A substitutional F impurity at the C site (F_{C}) in β-carborundum (charge +2, 1 unpaired electron, no free-carrier scattering) was studied in HSE06 (partly with r²SCAN force constants) + T-matrix and Boltzmann transport (remark: the same calculation in r2SCAN missed its lab check on dopants that give free carriers; the defect's scattering is probably a little low; leaves out scattering by the defect's spin or reorientation; may not be converged in the phonon mesh; from a small supercell, whose images affect the defect strongly; rough, as an atom is too loosely held to be harmonic), where its concentration of defects at which the phonon thermal conductivity at 300 K falls by 10% equals 3e+18 cm^-3 and its concentration of defects at which the phonon thermal conductivity at 300 K falls by 50% equals 4.2e+19 cm^-3.

Within r²SCAN+rVV10, the band of the Si-O stretch of OH bonded to Si (3 modes per cell) at the reacting site before the step O-H* + Si(nPr)(OMe)3 → O-Si(nPr)(OMe)2* + MeOH on a-SiO2 terminated by OH at an areal density of 4.1 nm⁻² (1.5 nm² cell) (remark: such values missed their lab check in r2SCAN+rVV10; one small patch, and a learned potential made the glass; less sure, as it couples to atoms that were held) is found to have a min. harmonic freq. in the band of 917 1/cm, a harmonic wave number of the uppermost mode in the band of 965 1/cm, a harmonic IR band position for out-of-plane polarization of 959 1/cm and a harmonic IR band position for light polarized parallel to the surface of 952 1/cm.